rev-vdW-DF2 predicts that GeBiGaTe$_{4}$ (space group R3m, no. 160) (+2% (0001) biaxial strain, out-of-plane dimension fixed) has an E(ε) − E(0) of 6.111 meV/atom and a mean in-plane normal stress in the tension-positive convention of 1.660 GPa.

PET-OMat-S (machine-learned potential) gives ZrSi (space group P63/mmc) (+0.8% biaxial strain in the (0001) plane) an E(ε) − E(0) of 1.333 meV/atom and a mean in-plane normal stress in the tension-positive convention of 1.302 GPa.

GFN1-xTB (tight binding) gives Sn$_{2}$Ge$_{5}$Si$_{5}$ (space group P1, no. 1) (strained +2.25% in shear between [010] and [001]) an E(ε) − E(0) of 0.958 meV/atom and a stress in shear of 0.564 GPa.

PET-MAD-S 1.6 (machine-learned potential) predicts that CoNi$_{2}$Si$_{6}$ (space group Immm, no. 71) (+2% [010] uniaxial strain) has an E(ε) − E(0) of 2.713 meV/atom and a stress along the uniaxial loading direction (positive for tension) of 3.342 GPa.